Calculated properties

r2SCAN+rVV10 with HSE06 band edges gives Fm-3m RbBr(100) on P-1 Ca2V2O7(100) a valence-band edge of RbBr above that of Ca<sub>2</sub>V<sub>2</sub>O<sub>7</sub> of 0.859 eV and a conduction-band edge of RbBr above that of Ca<sub>2</sub>V<sub>2</sub>O<sub>7</sub> of 1.71 eV.